When Y3Pd2Ga4 [C2/m] is calculated with r2SCAN meta-GGA, the real part of the dielectric constant at a wavelength of 633 nm is -6.7 and the imaginary part of the dielectric constant at a wavelength of 633 nm is 18.
When Co2Fe3W(PO4)6 [R3] is calculated with r²SCAN+U, the conduction-band effective mass is 23.00 m_0.